compound; space group; case; theory; computed band gap Eg [eV]
Cs2MgI2Br2; #139; -; evGW0@r2SCAN; 5.81
InGa7Se6S2; #156; -; DFT-LDA; 0.71
TiNbZn2; #123; -1% uniaxial strain along [100]; HSE06 hybrid DFT; 0.00
CaMgPt2Al; I-4m2; -; DFT (PBEsol); 0.00